Calculated properties

We ran r2SCAN (PySCF) on the insertion of SiH(OH) into H3Ge-F and found that its complex binding energy is 27.99 kJ/mol, its energy of the insertion transition state relative to the free reactants is -23.88 kJ/mol and its product energy relative to separated reactants is -297.09 kJ/mol.

We ran PET-MAD (a learned potential) on silicon diffusion from Si³⁺ via O to Si⁴⁺ in model A of the Si(111)/SiO₂ interface (across-type hop 1, ∠Si–O–Si = 117°) and found that its defect formation energy relative to the atom in c-Si is 3.59 eV and its hop reaction energy (EFS − EIS) is 0.241 eV.

We ran PET-MAD (a learned potential, unrelaxed) on the S_Ge defect at film site 2 of Ge/a-Ti₀.₅₀Ge₀.₅₀ interface sample 2 (coordination environment: 3 Ti, 3 Ge) and found that its segregation energy E_seg from the bulk is -2.58 eV.

We ran PET-MAD (a learned potential) on a Σ5 twist (100) grain boundary in Mo, second form, with its tight atom taken out and found that its segregation energy per defect is -1.63 eV, its γGB is 2.60 J/m² and its GB expansion eGB is 0.265 angstrom.

We ran a tunnelling model on r2SCAN (VASP, relaxed) on Se for Si in plane 4 (site 2, with 3 Ge and 1 Si as neighbours) at a contact of amorphous Ti0.33(Si,Ge)0.67 on Si0.5Ge0.5, sample 4 and found that its log10 of the specific contact resistivity in Ω·cm² is -9.43.

We ran PET-MAD (a learned potential) on the Si⁰–Sn–O diffusion step of silicon at the interface between (001)-oriented silicon and SiO₂ with substitutional tin at the Si³⁺ position (structural model A, entry 1, 2.39 Å Si–Si separation, 118° Si–O–Si angle) and found that its defect formation energy relative to the atom in c-Si is 3.95 eV and its hop reaction energy (EFS − EIS) is -2.52 eV.

We ran PET-MAD (a learned potential) on the Σ9(114) Mo GB interstitially co-doped with O (position 1) and C (position 3) and found that its segregation energy per defect is -1.86 eV, its γGB is -0.974 J/m² and its GB expansion eGB is 0.698 angstrom.

We ran PET-MAD (a learned potential, unrelaxed) on substitutional indium on silicon site 1 of the film, surrounded by 1 Ge and 3 Si atoms, in sample 7 of an amorphous Ti₀.₅₀(Si,Ge)0.50 contact to Si₀.₅Ge₀.₅ and found that its segregation energy E_seg from the bulk is 0.204 eV.

We ran PET-MAD (a learned potential) on B migration along Si⁴⁺-O-Si⁴⁺ in amorphous SiO₂ (model B, across site 27, Si-O-Si angle 137°) and found that its hop reaction energy (EFS − EIS) is -0.321 eV and its migration barrier is 0.812 eV.

We ran r2SCAN (VASP, relaxed) on the Ga-on-Si defect in atomic layer 2 (site 1, next to 4 Si atoms) of the Si/amorphous Ti₀.₅₀Si₀.₅₀ junction, sample 10 and found that its segregation energy E_seg from the bulk is -0.581 eV, its electron Schottky barrier shift ΔφBn is 0.322 eV and its added volume ΔV from the dopant is 1.15 Å^3.

When a Σ19(116) grain boundary in Cu, second form, with O in hole 1 is calculated with r2SCAN (our DFT code, relaxing), the segregation energy per defect is -0.941 eV, the γGB is 0.461 J/m², the GB expansion eGB is 0.339 angstrom and the RA is 0.3245 fΩ m².

When O/Al/Zn/Al(111) at -2.5% strain is calculated with HSE06 (our DFT code, free layers: 2, k points: 12, layers: 4), the O chemisorption energy at 1/4 ML is -4.41 eV, the differential adsorption energy of oxygen on going from 1/4 to 1/2 monolayer is -4.64 eV, the differential O chemisorption energy (1/2 → 1 ML) is -4.81 eV and the work function shift at 1/4 ML coverage is 0.11 eV.